Calculated properties

transition-state theory on optB88-vdW//r2SCAN+rVV10 predicts that the reaction HfCl4 → HfCl3* + Cl* at a full inhibitor layer of methanesulfonic acid (bound by MeSO3H → CH3SO3* + ½ H2; 6.1 per nm²) on clean W(110) surface (1.48 nm² supercell, gas pressure 10 Pa) (remark: not checked against measurements; a product has no bond to the surface, and might desorb; an inhibitor lifts off the surface, over an unknown barrier; from a constrained structure, not a true saddle; includes a rearrangement of the surface; the inhibitors move aside, over an unknown barrier; with estimated vibrations) has a common logarithm of the rate coefficient for the reverse process (per second) at 250 °C of 5.9.